Simulation summary

formula & symmetry & case & functional & result \\
\hline
Y4C7 & P21/c & - & HSE06 & net magnetic moment 0.00 μB/atom \\
orthorhombic KAlTe$_{2}$ & Fdd2 & (010) face, against: water & r2SCAN+rVV10 & semilocal ionisation energy 5.14 eV; semilocal electron affinity 2.38 eV \\
orthorhombic BaSi$_{6}$ON$_{8}$ & Imm2 & - & r2SCAN & formation energy -1.54 eV/atom \\
hexagonal La$_{2}$RuSi$_{3}$ & P6/mmm & - & r2SCAN & volume 21.7 Å³/atom \\
rhombohedral In$_{3}$AlO$_{6}$ & R$\bar{3}$ & gap: HSE06, wavelength: 589, thickness: 500 & r2SCAN & calculated Kane energy of the transition across the least direct gap 0.00 eV \\
tetragonal BeAl$_{2}$ThN$_{4}$ & I$\bar{4}$2m & - & r2SCAN & formation energy -1.24 eV/atom \\
CuAlSe2 & Pmc21 & - & r2SCAN+rVV10 & formation energy -0.72 eV/atom \\
orthorhombic HfNiGe & Pnma & (101) face & r2SCAN & adsorption energy of whole CH4 in r2SCAN -0.27 eV \\
tetragonal BaSr$_{2}$Ge$_{4}$Se & I4/mcm & - & r2SCAN+rVV10 & density 5.00 g/cm³; energy above competing phases 15 meV/atom; cohesive energy 4.18 eV/atom \\
Sr4Be4(PO4)4(OH)3F & P1 & - & HSE06 & formation energy -2.72 eV/atom \\
rhombohedral RbYPt$_{4}$ & R$\bar{3}$m & - & r2SCAN & formation energy -0.72 eV/atom \\
monoclinic Gd$_{2}$V$_{2}$O$_{2}$Se$_{3}$ & C2/m & (20$\bar{3}$) face & r2SCAN & ionization energy 3.84 eV \\
trigonal Ag$_{2}$Hg$_{4}$Ni$_{3}$F$_{30}$ & P$\bar{3}$ & - & HSE06 & calculated least direct gap 3.11 eV \\
monoclinic Rh$_{2}$BiSb & P2$_{1}$/m & (001) face & r2SCAN & adsorption energy of whole H2 in r2SCAN -0.24 eV \\
monoclinic Zn$_{23}$GaCr$_{7}$TaN$_{32}$ & Cm & (001) face, spin-paired calculation & r2SCAN & surface energy 1.06 J/m2 \\
trigonal KCuIn$_{2}$O$_{4}$ & P$\bar{3}$m1 & - & HSEsol & calculated least direct gap 2.84 eV; calculated band gap with spin-orbit coupling 1.81 eV; density 6.01 g/cm³; energy above competing phases 0 meV/atom \\
tetragonal PbY$_{2}$O$_{2}$ & I4/mmm & - & r2SCAN & net magnetic moment 0.00 μB/atom \\
monoclinic Cu$_{2}$SiTe$_{3}$ & Cc & - & r2SCAN+rVV10 & formation energy -0.09 eV/atom \\
BCN & Cc & - & r2SCAN & shear modulus 97 GPa; Young's modulus 236 GPa \\
RbLi2Sc3O6 & P63/mmc & - & G0W0 from r2SCAN & calculated band gap by G0W0 6.22 eV \\
trigonal Cu$_{9}$Pb$_{2}$Sn$_{8}$ & P$\bar{3}$m1 & - & r2SCAN & volume 19.7 Å³/atom \\
tetragonal CsIr$_{8}$Zn$_{2}$Al$_{4}$As$_{2}$ & P4/mmm & - & r2SCAN & volume 16.7 Å³/atom \\
Al3Si & Pm-3m & - & r2SCAN & volume 15.3 Å³/atom \\
K2Nb5O8 & P4/mmm & - & r2SCAN & bulk modulus 120 GPa \\